Computed values

Calculations on RhSb3Se3S5 (Cm) with rev-vdW-DF2 yield a DOS within ~0.4 eV of E_F of 0.399 states/eV per atom and a RhSb3S8–RhSb3Se8 mixing energy (R-3m endmembers as reference) of 5.427 meV/atom.
With r2SCAN+D3(BJ), we obtain for iodine substituting for tellurium in Hf3Te2 (#139) (1 in 10) a DOS within ~0.4 eV of E_F of 0.502 states/eV per atom.
As measured, MnCu2Al (Fm-3m) has an ordered moment of 4 μB (Heusler, for Mn). With PBEsol+SOC, we obtain for MnCu2Al Heusler alloy (#225) a DOS within ~0.4 eV of E_F of 0.382 states/eV per atom, a largest atomic spin magnetic moment of 3.396 μB and a maximum magnitude of the site-projected orbital moment of 0.005 μB.
Calculations on titanium substituting for vanadium in VRh3 (#221) (12.5% Ti) with vdW-DF3-opt1 yield a DOS within ~0.4 eV of E_F of 0.742 states/eV per atom.